Si2CN4 [Aea2], In on C's site by r²SCAN with HSE06 band edges (remark: a further charge may be stable; this method missed its lab check) => max. stable charge state q 2 e
CuAu-ordered GaAlAs2 [P-4m2], Br on As's site, an ordered alloy by DD-RSH-CAM => max. stable charge state q 2 e
ordered Ga0.5Al0.5Sb [P-4m2], silicon atom occupying a gallium lattice site, ordered alloy by r²SCAN+rVV10 with HSE06 band edges (remark: this method missed its lab check) => max. stable charge state q 1 e, minimum stable charge state 0.00 e
MgZnSe2 [P-4m2], Er on Mg's site, an ordered alloy by r²SCAN+rVV10 with HSE06 band edges (remark: this method missed its lab check) => max. stable charge state q 1 e, minimum stable charge state 0.00 e
rhombohedral Bi2Se3 [R-3m], silicon atom occupying a bismuth lattice site by r²SCAN+rVV10 with HSE06 band edges (remark: this method missed its lab check) => max. stable charge state q 1 e, minimum stable charge state 0.00 e
ordered Ga0.75Al0.25P [P-43m], silver atom occupying a gallium lattice site, ordered alloy by r²SCAN with HSE06 band edges (remark: a charge may not be stable) => max. stable charge state q 1 e
Al7BN8 [Cm], lead atom occupying a boron lattice site, ordered alloy by DFT-HSE06 (remark: this method missed its lab check) => max. stable charge state q 1 e, minimum stable charge state -1 e
MgZn3Se4 [P-43m], As on Mg's site, an ordered alloy by DFT-HSE06 => max. stable charge state q 2 e, minimum stable charge state -1 e
ordered Mg0.125Zn0.875Se [F-43m], lanthanum atom occupying a zinc lattice site, atomically ordered alloy, substitution at the 4b Wyckoff site, 4 neighbouring Se atoms, average site–Se distance 2.47 Å by DFT-HSE06 (remark: this method missed its lab check) => max. stable charge state q 1 e, minimum stable charge state 0.00 e
ordered In0.25Al0.75P [P-43m], hafnium atom occupying an indium lattice site, ordered alloy by DD-RSH-CAM (remark: a further charge may be stable; this method missed its lab check) => max. stable charge state q 1 e, minimum stable charge state 0.00 e
cristobalite-like GeSe2 [I-42d], manganese atom occupying a germanium lattice site by r²SCAN+rVV10 with HSE06 band edges (remark: a further charge may be stable; this method missed its lab check) => max. stable charge state q 1 e, minimum stable charge state -2 e
ordered Ga0.25Al0.75P [P-43m], lead atom occupying a gallium lattice site, ordered alloy by DFT-HSE06 (remark: this method missed its lab check) => max. stable charge state q 1 e, minimum stable charge state -1 e